Formula  Case  Theory  Remark  Cu 2p3/2 binding energy (referenced to the Fermi level, calibrated to one measured line) [eV]  Cu 2p3/2 CLS relative to the substrate component [eV]
adsorbate-free Cu(111)  surface Cu atom (bonded to 9 Cu, and to Mg of the adsorbate; level with the adsorbate-free surface's top heavy atom; one of 3 alike) beside reacted MgCp2 (split into C5H5Mg (on Cu) and C5H5 (on Cu)), at a coverage of 1.14/nm²  RPBE ΔSCF on r2SCAN+rVV10 geometries  its lab check passed, but had no case like this; other products may be lower  932.76  -0.05